Simulation summary

Task: estimate the r²SCAN result for a tetragonal TiNbMoAl(110) slab in P4mm (slab thickness = 4.6 Å).
Answer: electronic density of states near the Fermi level (within about 0.2 eV) 1.163 states/eV per atom

Task: estimate the r2SCAN+D3(BJ)-ATM+SOC result for orthorhombic Ru2PtCuAl2 in Cmmm.
Answer: electronic density of states near the Fermi level (within about 0.2 eV) 0.784 states/eV per atom